Computed values

Fe₂HfBa₃O₉ (space group P3̄m1), V_Fe (q = 0) defect, cell size N_atoms = 30 by DFT-r2SCAN -> avg. 1NN radial relaxation around the defect (+ outward, − inward) 0.231 angstrom, maximum change in position of a host atom 0.297 angstrom
GaPtMg₂O₆ (space group R3), V_Mg (q = 0) defect (site 1 of 2), cell size N_atoms = 40 by DFT-r2SCAN -> avg. 1NN radial relaxation around the defect (+ outward, − inward) 0.090 angstrom, maximum change in position of a host atom 0.136 angstrom
Al₆WNb (space group C2/m), V_Al (q = 0) defect (next to 8 Al, 3 Nb and 1 W), cell size N_atoms = 24 by DFT-r2SCAN -> avg. 1NN radial relaxation around the defect (+ outward, − inward) -0.056 angstrom, maximum change in position of a host atom 0.170 angstrom
AgPt₂Se₄ (space group P2/m), Pt_Ag (q = 0) defect, cell size N_atoms = 28 by DFT-r2SCAN -> avg. 1NN radial relaxation around the defect (+ outward, − inward) -0.152 angstrom, maximum change in position of a host atom 0.284 angstrom